Calculations on NaC3O3 [Fddd] with r²SCAN shifted to the HSE06 gap yield an index of refraction along a at a wavelength of 589 nm of 3.13, a refractive index n along [010] at λ = 589 nm of 1.47 and a c-axis refractive index at 589 nm of 2.25.
With HSE06, we obtain for C20H12N2O4Pb [P-1] a calculated E_gap of 3.41 eV.
With r²SCAN+rVV10, we obtain for BaB2Se4 [Cc] a 11 component of the elastic stiffness tensor in Voigt notation of 48.0 GPa, a 12 component of the elastic stiffness tensor in Voigt notation of 23.2 GPa, a 13 component of the elastic stiffness tensor in Voigt notation of 25.3 GPa, a 22 component of the elastic stiffness tensor in Voigt notation of 50.2 GPa, a 23 component of the elastic stiffness tensor in Voigt notation of 23.1 GPa and a 33 component of the elastic stiffness tensor in Voigt notation of 71.6 GPa.
Calculations on C12H18N2O2 [P21/c] with r²SCAN+rVV10 yield a magnitude of the N quadrupole coupling constant of 4.02 MHz and a highest ν_NQR(N) of 3.08 MHz.